Simulation summary

Al3Ir (space group P63/mmc) / PBEsol on rescaled r2SCAN geometries (remark: not checked against measurements) / bulk Sharvin conductance per unit area in the [0001] direction at 300 K: 0.392 ×10¹⁵ S/m²
TaC (space group Fm-3m) / r²SCAN (remark: not checked against measurements) / bulk Sharvin conductance per unit area in the [100] direction at 300 K: 0.941 ×10¹⁵ S/m²